Simulation summary

MnP-type nickel monogermanide (-0.5% uniaxial strain along [001]) was studied in DFT (LDA), where its maximum distance from Ge to its first-shell neighbors equals 2.457 Å and its mean transverse normal strain equals 0.160 %. tetragonal ordered Sn0.6Ge0.4 [P4/mbm, no. 127] (+1% uniaxial strain along [110], other dimensions held) was studied in DFT-r2SCAN (remark: doubtful), where its maximum distance from Ge to its first-shell neighbors equals 3.311 Å. Within DFT-PBE, monoclinic GeSiSn [Cm, no. 8] (+0.8% biaxial strain in the (100) plane) is found to have a maximum distance from Ge to its first-shell neighbors of 2.693 Å and a strain along the (100) plane normal of -0.361 %. orthorhombic ordered Si0.125Ge0.875 [Amm2, no. 38] (+2% uniaxial strain along [010]) was studied in DFT-PBE, where its maximum distance from Ge to its first-shell neighbors equals 2.520 Å. Within DFT-PBEsol, monoclinic GeRb2S3 [C2/m, no. 12] (+1.5% biaxial strain in the (001) plane) is found to have a maximum distance from Ge to its first-shell neighbors of 2.304 Å and a strain along the (001) plane normal of -0.876 %. orthorhombic ordered IrGe0.5Si0.5 [Pmn2_1, no. 31] (-1% uniaxial strain along [100]) was studied in DFT-PBEsol, where its maximum distance from Ge to its first-shell neighbors equals 2.799 Å and its mean transverse normal strain equals 0.345 %. Within DFT-r2SCAN, monoclinic ordered Ge0.75Si0.25O2 [P2, no. 3] (-0.5% biaxial strain in the (001) plane) is found to have a maximum distance from Ge to its first-shell neighbors of 1.951 Å and a strain along the (001) plane normal of 0.325 %. Ti2SiGe [Pmmm] (-3% uniaxial strain along [001]) was studied in DFT-PBEsol, where its maximum distance from Ge to its first-shell neighbors equals 2.841 Å and its mean transverse normal strain equals 0.963 %. Within DFT-r2SCAN, monoclinic ordered Sn0.5Ge0.5C [Cm, no. 8] (+0.5% biaxial strain in the (001) plane) is found to have a maximum distance from Ge to its first-shell neighbors of 2.027 Å and a strain along the (001) plane normal of -0.136 %. orthorhombic ordered NiGe0.5Si0.5 [Pmc2_1, no. 26] (+1% biaxial strain in the (010) plane) was studied in DFT-PBEsol, where its maximum distance from Ge to its first-shell neighbors equals 2.431 Å and its strain along the (010) plane normal equals -1.133 %. Within DFT-PBE, orthorhombic GeSi5W3 [Imm2, no. 44] (+1.6% biaxial strain in the (001) plane) is found to have a maximum distance from Ge to its first-shell neighbors of 2.722 Å and a strain along the (001) plane normal of -0.529 %. β-NaFeO2-type zinc germanium dinitride was studied in DFT-PBEsol, where its maximum distance from Ge to its first-shell neighbors equals 1.870 Å. monoclinic ordered Sn0.5Ge0.5S0.5Se1.5 [Pm, no. 6] (+2.4% biaxial strain in the (001) plane) was studied in PBE+D3(BJ), where its maximum distance from Ge to its first-shell neighbors equals 2.650 Å and its strain along the (001) plane normal equals -3.607 %. Within DFT-r2SCAN, monoclinic ordered ZnSi0.5Ge0.5P2 [Pc, no. 7] (+1.2% biaxial strain in the (010) plane) is found to have a maximum distance from Ge to its first-shell neighbors of 2.365 Å and a strain along the (010) plane normal of -0.609 %. Within DFT-PBEsol, monoclinic GeN2OSi [P2_1, no. 4] (+1.2% biaxial strain in the (001) plane) is found to have a maximum distance from Ge to its first-shell neighbors of 1.845 Å and a strain along the (001) plane normal of -0.723 %. Within DFT-PBEsol, IrNi3Ge2Si2 [Pm] (+3% biaxial strain in the (001) plane) is found to have a maximum distance from Ge to its first-shell neighbors of 2.873 Å and a strain along the (001) plane normal of -3.181 %. orthorhombic ordered YRuGe0.5Si0.5 [Pmn2_1, no. 31] (+1% uniaxial strain along [100]) was studied in DFT-PBE, where its maximum distance from Ge to its first-shell neighbors equals 2.588 Å and its mean transverse normal strain equals -0.395 %. Within DFT-PBEsol, monoclinic ordered TiSi0.75Ge0.25 [P2/m, no. 10] (+0.8% uniaxial strain along [001]) is found to have a maximum distance from Ge to its first-shell neighbors of 2.976 Å and a mean transverse normal strain of -0.298 %. Within DFT-PBEsol, Ge5C3 [Cm] (-1.5% biaxial strain in the (001) plane) is found to have a maximum distance from Ge to its first-shell neighbors of 2.407 Å and a strain along the (001) plane normal of 1.853 %. orthorhombic GeS [Pnma] (-1% uniaxial strain along [001]) was studied in rev-vdW-DF2, where its maximum distance from Ge to its first-shell neighbors equals 2.471 Å and its mean transverse normal strain equals 0.276 %. orthorhombic ordered TiSi0.5Ge1.5 [C222, no. 21] (+2% biaxial strain in the (001) plane) was studied in DFT-PBEsol, where its maximum distance from Ge to its first-shell neighbors equals 3.325 Å and its strain along the (001) plane normal equals -0.728 %. Within DFT-PBEsol, Ru2GeSi [P21] (+1% biaxial strain in the (001) plane) is found to have a maximum distance from Ge to its first-shell neighbors of 2.993 Å and a strain along the (001) plane normal of -1.096 %. Within DFT-r2SCAN, monoclinic ordered Zr0.25Ti0.75Si0.5Ge0.5 [Pm, no. 6] (-0.5% biaxial strain in the (001) plane) is found to have a maximum distance from Ge to its first-shell neighbors of 2.867 Å and a strain along the (001) plane normal of 0.458 %. monoclinic GeN4Si2 [Pm, no. 6] (-0.75% biaxial strain in the (100) plane) was studied in DFT-PBE, where its maximum distance from Ge to its first-shell neighbors equals 1.862 Å and its strain along the (100) plane normal equals 0.557 %.